Simulation summary

formula	functional	shortest O–neighbor distance in the first coordination shell [Å]	longest O bond length in the first coordination shell [Å]
monoclinic ZrO2	GGA-PBEsol	2.052	2.251